When orthorhombic Zr3O3N2 in Cmcm, no. 63 is calculated with a search for surface states (r²SCAN) (remark: may differ on a face or cut of like energy), the calculated in-gap extent of unoccupied surface states below the bulk CBM is 0.00 eV, the calculated band gap narrowing due to occupied surface states is 0.21 eV and the calculated total in-gap energy width of surface states is 0.21 eV.